DFT results

According to r²SCAN molecular dynamics, the sulfur recoil atom in MoS₂ (molybdenum disulfide) (2H polytype, bonded to 3 Mo, 150-atom cell at 0 K, at r2SCAN+rVV10's lattice, kicked about 3° off [000-1], 128° from pointing at a bonded neighbour, on a line that passes 0.2 Å from the Mo atom 4.7 Å ahead, one trajectory after a recoil of 8.29 eV) has a number of vacant S sites left of 1.